DFT results

## amorphous TiO2 with 4.1 OH/nm², HfCl4 adsorbed on a full inhibitor layer of butylphosphonic acid (bound by BuPO3H2 + OH* → PC4H10O3* + H2O; 3.4 per nm²), less one molecule per cell,, supercell area of 1.46 nm²
transition-state theory on rev-vdW-DF2//r2SCAN+rVV10 results
remark: not checked against measurements; a better pose may have been missed; one patch of a glass that a learned potential made; the reference layer relaxed to a lower form; with estimated vibrations
Arrhenius activation energy Ea,des for desorption of the intact molecule, T = 250 °C: 1.16 eV
decadic logarithm of the molecular desorption rate constant in s⁻¹ at 150 °C: 3.3
decadic logarithm of the molecular desorption rate constant in s⁻¹ at 250 °C: 6.0
decadic logarithm of the molecular desorption rate constant in s⁻¹ at 350 °C: 7.8

## the aqueous oxidation of the Ge-Ge bond of GeH2(OH)-GeH3 (a cluster model of germanium) by H2O2, 3 further explicit waters, etchant at 1 mol/L, multistep oxidation
ωB97M-V/SMD//B3LYP-D4 results
remark: this method missed its lab check; the change with temperature is unreliable; ωB97M-V's barriers for Ge and SiGe are far above those from measured etch rates
maximum Gibbs energy rise from the reactants or any minimum to a later transition state at 80 °C: 158.0 kJ/mol
common logarithm of the transition-state theory (TST) rate per bond per second in 1 molar etchant at 80 °C: -10.5

## thermal ALD of PtSi on Si-terminated PtSi(011) (axes b < a < c) from Pt(CH3)3Cp, then SiH2I2, doses: 10 Pa for 2 s then 100 Pa for 10 s, with 5 s purges
a mean-field microkinetic model on optB88-vdW//rev-vdW-DF2 (worse than guessing on published processes) results
remark: this model missed its lab check; the model has no sink for the precursor's carbon, so any that stays limits growth; some by-products' volatility is assumed; self-limited growth, with solid C favoured
net GPC (Pt, 400 °C): 0.24 atoms/nm²
net GPC (Si, 400 °C): 0.24 atoms/nm²

## cubic AgCdSb [F-43m, no. 216], r2SCAN-relaxed structure
r2SCAN with spin–orbit coupling + Boltzmann transport with a constant mean free path results
remark: not checked against measurements; without dispersion, so weakly bound layers or chains may lie too far apart
transverse orbital magnetoresistance Δρ/ρ at Bλ = 100 T nm (averaged over three axes): 1.1 %
transverse orbital magnetoresistance Δρ/ρ at Bλ = 1000 T nm (averaged over three axes): 38 %
three-axis-averaged longitudinal orbital magnetoresistance at Bλ = 100 T·nm: 0.46 %
three-axis-averaged longitudinal orbital magnetoresistance at Bλ = 1000 T·nm: 9.1 %